YMgCu4 [F-43m] by r2SCAN => phonon-limited resistivity at 300 K 13.0 μΩ cm
Tm₃Au₃Sb₄ [I-43d, No. 220], calculated at 600 K by r2SCAN => frequency below which heat is carried in 100 nm grains (50%) 27 cm-1, frequency below which heat is carried in 100 nm grains (90%) 76 cm-1
MnTe₂S₆ [C2/m, No. 12], calculated at 600 K by r²SCAN+rVV10 => lattice thermal conductivity 1.7 W/(m K), isotopically pure lattice thermal conductivity 1.7 W/(m K), lattice thermal conductivity in 100 nm grains 1.5 W/(m K), lattice thermal diffusivity 0.96 mm²/s, isochoric heat capacity 1.77 MJ/(m³ K), heat capacity weighted anharmonic linewidth percent of frequency 7.7
Ag2SnTe2S [Cmc21] by r²SCAN+rVV10 => nearest neighbours (Sn–S) 2.51 Å, nearest neighbours (Ag–S) 2.53 Å, nearest neighbours (Sn–Te) 2.71 Å
rutile magnesium fluoride [P4₂/mnm, No. 136], calculated at 300 K by r2SCAN => median free path (heat carriers) 16 nm, median speed (heat carriers) 3.9 km/s, median lifetime (heat carriers) 4.2 ps
ordered AgIn₀.₅Al₀.₅Te₂ [I-4, No. 82] by r²SCAN+rVV10 and r²SCAN => largest longitudinal e 0.12 C/m², largest longitudinal d 2.9 pC/N, largest shear d 6.5 pC/N, size of hydrostatic d 0.0 pC/N, largest longitudinal g 30.9 mV m/N, largest thickness coupling k2 0.2 %
Ca3Mn2O7 [Cmc21] by r²SCAN+U (remark: without LO-TO splitting) => highest zone-center phonon frequency 789 cm-1
AlGeO₃ [P-31m, No. 162], hole transport by HSE06 + spin-orbit coupling => highest power factor over relaxation time (with a coefficient of at least 100 microvolt per K, 300 K) 5.1 ×10¹⁰ W/(m K² s)